Simulation summary

| Formula | Space group | Method | N(E) within ~0.2 eV of E_F [states/eV per atom] |
|---|---|---|---|
| Cr7Ge | Pm-3, cubic | r2SCAN+rVV10 | 0.750 |